Task: estimate the r2SCAN+SOC result for a tungsten-for-sodium substitution (site 1 of 2) in MgZn2-type Na2Ba (1/24 substitution).
Answer: ΔE_sub 5.95 eV

Task: estimate the PET-OMat-S+D3(BJ) (machine-learned potential) result for neutral lithium at an interstitial site in lutetium fluoride (LuF3) (Pm-3m) (supercell of 32 atoms, under lutetium-rich conditions).
Answer: defect formation energy 0.00 eV

Task: estimate the r2SCAN result for β-molybdenum diboride (R-3m).
Answer: mean density of states in a window of roughly ±0.4 eV centred on E_F 0.283 states/eV per atom

Q: What does PET-MAD-S 1.6 (machine-learned potential) give for a silicon-for-germanium substitution (site 3 of 3) in Sr2Pt3ZnGe4 (C222) (1/12 substitution)?
A: The ΔE_sub is -0.21 eV.

Q: What does HSE06 give for the (10-10) face of Ni2Cu7 (P-31m) (t_film = 11.2 Å) (remark: doubtful: it includes the strain energy of another functional's geometry)?
A: The surface energy γ is 1.79 J m-2.

Q: What does rev-vdW-DF2 give for the (10-10) face of kotulskite (palladium monotelluride) (t_film = 10.8 Å)?
A: The surface energy γ is 0.66 J m-2.

Task: estimate the r2SCAN+D3(BJ)-ATM result for Rh3CuAl4 (Pmmm).
Answer: mean density of states in a window of roughly ±0.4 eV centred on E_F 0.343 states/eV per atom

Q: What does HSE06 give for a neutral boron vacancy in Ca2Rh6B (Fm-3m) (36-atom simulation cell)?
A: The mean density of states in a window of roughly ±0.4 eV centred on E_F is 0.490 states/eV per atom.

Q: What does r2SCAN give for Ru3Ir (P63/mmc)?
A: The atomic volume is 13.7 Å3/atom.

Q: What does r2SCAN give for Pt2CoNiGa2 (P-1)?
A: The computed bandgap is 0.00 eV.

Task: estimate the PBEsol result for the (100) face of Hf2Ga5 (P4/mbm) (t_film = 9.3 Å).
Answer: mean nearest-neighbor separation 2.697 Å, vertical distance between the film's topmost and bottommost nuclei 8.294 Å and shortest interatomic distance d_min 2.440 Å

Task: estimate the r2SCAN result for a platinum-for-silver substitution (site 4 of 4) in Ag4HgGe2S7 (Cc) (1/8 substitution).
Answer: ΔE_sub 1.41 eV

Q: What does HISS give for a neutral platinum antisite on the rhodium site in Rh2Pt (P-3m1) (27-atom simulation cell)?
A: The mean density of states in a window of roughly ±0.4 eV centred on E_F is 0.968 states/eV per atom.

Q: What does r2SCAN+SOC give for a neutral Pt vacancy (site 3 of 4) in Nb2Pt9Al (P4/mmm) (24-atom cell) (remark: doubtful: the average over energy may be far from the value at the Fermi level itself, and can even change the other way)?
A: The mean density of states in a window of roughly ±0.4 eV centred on E_F is 0.608 states/eV per atom.

Task: estimate the PBEsol result for RhCoPt2 (R-3m).
Answer: stiffness matrix element C12 196.4 GPa, stiffness matrix element C13 169.8 GPa, stiffness matrix element C33 440.2 GPa, stiffness matrix element C44 105.6 GPa, largest on-site spin moment 1.889 μ_B and Poisson's ratio ν_H in the Hill approximation 0.306

Task: estimate the r2SCAN result for a neutral selenium vacancy in Cd4SSeTe2 (P-4m2) (32-atom simulation cell).
Answer: mean outward relaxation of the nearest neighbours around the defect -0.001 Å and greatest distance moved by any host atom 0.811 Å

Task: estimate the r2SCAN result for a neutral niobium vacancy (site 3 of 4) in TiNb15 (Pm-3m) (supercell of 32 atoms, under titanium-rich conditions).
Answer: defect formation energy 2.45 eV

Q: What does PBEsol give for Fe3Co4PdB8 (P1)?
A: The heat of formation is -0.37 eV/atom.

Task: estimate the WC result for Ni2CuAg5Al2 (Pm).
Answer: heat of formation 0.12 eV/atom

Task: estimate the optB88-vdW result for the (110) face of RuIr4 (I4/m) (t_film = 4.3 Å) (remark: doubtful: it includes the strain energy of another functional's geometry).
Answer: surface energy γ 3.49 J m-2

Task: estimate the HSE06 result for MgHf4S8 (C2/m).
Answer: mean density of states in a window of roughly ±0.4 eV centred on E_F 0.293 states/eV per atom

Task: estimate the vdW-DF3-opt1 result for the (010) face of CsSnFBr2 (P21/m) (t_film = 6.6 Å) (remark: doubtful: the cells may differ in a second way, such as a distortion that only some of them made, so their differences needn't come from the stated change).
Answer: electron affinity (EA) 2.68 eV

Task: estimate the PBEsol result for the (11-20) face of Fe2Ni5 (R-3m) (t_film = 4.9 Å).
Answer: mean nearest-neighbor separation 2.375 Å, vertical distance between the film's topmost and bottommost nuclei 3.652 Å and shortest interatomic distance d_min 2.355 Å

Task: estimate the r2SCAN result for Al6PAs5 (C2).
Answer: hole eff. mass (directional harmonic avg.) 0.283 m0

Q: What does HSEsol give for the (10-10) face of LaC8 (P6/mmm) (t_film = 8.6 Å) (remark: doubtful: it includes the strain energy of another functional's geometry)?
A: The surface energy γ is 2.57 J m-2.

Q: What does HSE06 give for a neutral tungsten vacancy (site 1 of 3) in ordered Ta0.5Nb0.5W3 (P4/mmm) (32 atoms per supercell, pure elements as reference) (remark: doubtful: it includes the strain energy of another functional's geometry)?
A: The defect formation energy is 6.29 eV.

Q: What does HSE06 give for VRh5 (Cmmm) (remark: doubtful: it includes the strain energy of another functional's geometry)?
A: The heat of formation is -0.35 eV/atom.

Q: What does LDA give for a neutral Bi vacancy in K4CdBi2 (R-3m) (28-atom cell)?
A: The computed largest gap near E_F is 0.747 eV and the computed gap between the highest occupied and lowest unoccupied levels is 0.000 eV.

Task: estimate the PBEsol result for CsNaHgTe2 (I-4m2).
Answer: heat of formation -0.72 eV/atom

Task: estimate the PBEsol result for the (001) surface of V3W3Mo (P-1) (12.1 Å film).
Answer: WF 4.17 eV

Task: estimate the r2SCAN result for the (100) surface of AgCu6 (Immm) (5.3 Å film).
Answer: surface energy γ 1.65 J m-2

Q: What does LDA give for YbCeSe3 (Cmcm)?
A: The mean density of states in a window of roughly ±0.2 eV centred on E_F is 2.322 states/eV per atom.